Calculated properties

BiSbTe3 in P2/m, Al_i defect, ordered phase of the alloy by hybrid DFT (HSE06) (remark: an unsure finite-size correction; a lower state may be missing; spin-orbit coupling matters here, and is left out; this method missed its lab check) => (3+/+) level relative to the valence band maximum 0.36 eV, (3+/+) level's depth below the conduction band minimum 0.28 eV
C in Fd-3m, Al on C's site next to Be on C's site, in its lowest form at each charge by hybrid DFT (HSE06) => (+/0) level relative to the valence band maximum 0.54 eV, pressure coefficient of ε(+1/0) − EV 1 meV/GPa, shift per unit pressure of the (+1/0) trap depth measured from the conduction band edge, EC − ET 4 meV/GPa
adatom of In on free-standing pentagonal monolayer PdSe2 by r2SCAN+rVV10 (remark: such values missed their lab check) => (+/0) level relative to the valence band maximum 0.80 eV, (+/0) level's depth below the conduction band minimum 0.81 eV, (+1/0) charge transition level relative to the vacuum level -4.81 eV, (0/-) level relative to the valence band maximum 1.39 eV, (0/-) level's depth below the conduction band minimum 0.22 eV, (0/-1) charge transition level relative to the vacuum level -4.22 eV
α-beryllium oxide, V_O defect, μ_tot(q = -2) = 0 μB, μ_tot(q = -3) = 1 μB by HISS (remark: one charge is never the lowest (negative U); this method missed its lab check) => (2-/3-) level relative to the valence band maximum 9.67 eV, (2-/3-) level's depth below the conduction band minimum 1.18 eV
rhombohedral YOF in R-3m, Er on Y's site by G₀W₀@r2SCAN + r2SCAN relaxation energies (remark: a charge may not be stable; the carriers may be the host's own; the host's gap may be too narrow; the carriers probably lie mostly on the host's atoms; not converged with the cell's size; not checked against measurements; 4f levels left out) => (-/2-) level relative to the valence band maximum 7.00 eV
magnesium oxide, C_O defect, N↑ − N↓ equivalent to 1 μB at q = +3 and 2 μB at q = +2, higher-lying local minimum at q = +2 by DFT (r2SCAN) (remark: it has rearranged away from the named sites; one charge is never the lowest (negative U); this method missed its lab check) => (3+/2+) level relative to the valence band maximum 3.18 eV, (3+/2+) level's depth below the conduction band minimum 2.51 eV
additional manganese atom in the amorphous Si3N4 matrix, averaged over the lowest-energy site in each cell by DFT (r2SCAN) (remark: not checked against measurements; a learned potential made the glass; the guest binds to a flaw of the glass in some cells) => (2+/+) level relative to the valence band maximum 1.37 eV, (+/0) level relative to the valence band maximum 1.43 eV
interstitial Co atom in sp²-bonded a-BN, averaged over the lowest-energy site in each cell by DD-PBE0 on r2SCAN geometries (remark: not checked against measurements; the glass is a bond-switching model; the guest binds to a flaw of the glass in some cells; charge or spin leaves the guest in some cells) => (+/-) level relative to the valence band maximum 2.05 eV
wurtzite ZnO in P63mc, Os on Zn's site, in its lowest form at each charge by HSEsol (remark: not checked against measurements) => (3+/2+) level relative to the valence band maximum 0.85 eV, pressure coefficient of ε(+3/+2) − EV -37 meV/GPa, shift per unit pressure of the (+3/+2) trap depth measured from the conduction band edge, EC − ET 52 meV/GPa
rock-salt lead selenide in Fm-3m, Mo_i defect by r2SCAN+rVV10 with HSE06 band edges (remark: a lower state may be missing; spin-orbit coupling matters here, and is left out; less sure for a partly filled d or f shell; a charge may not be stable; this method missed its lab check) => (4+/3+) level relative to the valence band maximum 0.35 eV, (4+/3+) level's depth below the conduction band minimum 0.37 eV, (3+/2+) level relative to the valence band maximum 0.46 eV, (3+/2+) level's depth below the conduction band minimum 0.26 eV
HZO in Pc, Sc_Hf defect, μ_tot(q = +1) = 2 μB, μ_tot(q = 0) = 1 μB by HISS (remark: the same atoms are lower as another defect; the host itself traps this carrier about as well; this method missed its lab check) => (+/0) level relative to the valence band maximum 1.03 eV, (+/0) level's depth below the conduction band minimum 5.46 eV
cadmium telluride, Zr_Cd defect by hybrid DFT (HSE06) (remark: spin-orbit coupling matters here, and is left out; less sure for a partly filled d or f shell) => (2+/+) level relative to the valence band maximum 0.80 eV, (2+/+) level's depth below the conduction band minimum 0.78 eV, (+/0) level relative to the valence band maximum 1.49 eV, (+/0) level's depth below the conduction band minimum 0.08 eV